compound  space group  case  theory  result
Cs3TlK4S4  Pm  -  DFT-r2SCAN  threshold energy for strong absorption (10 per micrometer) 2.836 eV; reflectance at 589 nm 15.31 %; index of refraction at 589 nm 2.286; k (589 nm) 0.000; index of refraction at 193 nm 1.521; k (193 nm) 1.044
Ca<sub>6</sub>PdSb<sub>2</sub>  P-62m  substitutional tin impurity at the antimony site, dopant: Sn, 25%  DFT-PBEsol  mean density of states in a window of roughly ±0.4 eV centred on E<sub>F</sub> 0.650 states/eV per atom
CaPt<sub>4</sub>Si<sub>2</sub>  P4<sub>2</sub>/mnm  substitutional sodium impurity at the calcium site, 1 out of 4  MACE-MPA-0 (machine-learned potential)  substitutional energy 1.7 eV
TiV2Co9  P4/mmm  Mo substituting for V, 1 in 8  DFT-r2SCAN  a-axis length 3.503 Å; cell length c 10.51 Å; average nearest-neighbor distance at the 12-coordinate dopant site 2.485 Å; volume change per atom 0.566 %